CdNiGe2O4 in Cm / rev-vdW-DF2 / average nearest-neighbor distance at the 4-coordinate Ni site 2.119 angstrom